Calculations on the elementary step CHNH* → CNH* + H* at the Al/Rh-terminated (110) surface of RhAl with optB88-vdW//rev-vdW-DF2 (remark: the same calculation in rev-vdW-DF2 missed its lab check) yield an activation barrier from the adsorbed reactant of 1.25 eV. With optB88-vdW//rev-vdW-DF2, we obtain for the H-transfer step from adsorbed CH3C(CH)C(CH)CH3 to the Ru(10-11) surface, CH3C(CH)C(CH)CH3* → CH3C(C)C(CH)CH3* + H* (remark: not checked against measurements) a reaction energy (each species adsorbed separately) of -0.59 eV. With ωB97M-V//ωB97X-D3(BJ), we obtain for gaseous Ru(CO)(NH3) (name: ammine(carbonyl)ruthenium) a Ru 4d share of the orbital emptied by vertical ionization of 100 % and a root-mean-square radius of the orbital emptied by vertical ionization of 1.1 Å. Calculations on Si on O's site in alpha-Al2O3 in R-3c (charge +4, Si relaxed off the site, like an interstitial beside a vacancy, no free-carrier scattering, averaged over directions) with r²SCAN + T-matrix and Boltzmann transport (remark: this method missed its lab check on dopants that give free carriers; the defect's scattering is probably a little low) yield a threshold defect concentration (lowering the lattice thermal conductivity at 300 K by 10%) of 1.5e+19 cm⁻³ and a threshold defect concentration (lowering the lattice thermal conductivity at 300 K by 50%) of 2.2e+20 cm⁻³. With LAK + Boltzmann transport with a constant relaxation time, we obtain for LuZn2 in Imma (r2SCAN-relaxed structure, a < b < c) (remark: the same calculation in r2SCAN missed its lab check on Hall coefficients for a constant mean free path) an ordinary weak-field Hall coefficient at 295 K (negative if electron-like) (field along a) of -0.868 ×10⁻¹⁰ m³/C, an ordinary weak-field Hall coefficient at 295 K (negative if electron-like) (field along b) of 6.00 ×10⁻¹⁰ m³/C, an ordinary weak-field Hall coefficient at 295 K (negative if electron-like) (field along c) of 1.29 ×10⁻¹⁰ m³/C and an ordinary weak-field Hall coefficient at 295 K (negative if electron-like) (averaged over directions) of 2.14 ×10⁻¹⁰ m³/C. With HSE06, we obtain for SrRu4Sb12 in Im-3 (r2SCAN structure) a mean Fermi velocity of 3.55 ×10⁵ m/s. With r²SCAN+rVV10, we obtain for the reaction [C5H7O2]* + CoCp2 → C5H5* + [C5H7O2]Co(C5H5)* (CoCp2 = bis(cyclopentadienyl)cobalt) at a full inhibitor layer of acetylacetone (enol) (bound by Hacac → C5H7O2* + ½ H2; 2.7 per nm²) on Co(0001) (clean surface) (1.47 nm² periodic slab model) (remark: not checked against measurements; a structure isn't fully relaxed; from a constrained structure, not a true saddle) a transition-state energy (relative to the separated reactants) of 2.57 eV and an activation barrier (from the adsorbed state) of 3.20 eV. With PBEsol, we obtain for Mo substituting for Si at the coincidence interface of tetragonal MoSi2(110) with bcc Ta(110) (one antisite atom per 1.06 nm², matched at 3:7 surface cells, rotated by 24.7°, Ta strained by 1.4% and -3.1%) (remark: the same calculation in r2SCAN missed its lab check; an idealized interface, with no sites tried inside the Ta; the conductor would break within itself first) a Rice-Wang change in the work of separation per antisite atom (negative if embrittling) (antisite atom on the MoSi2 fracture surface) of -0.83 eV.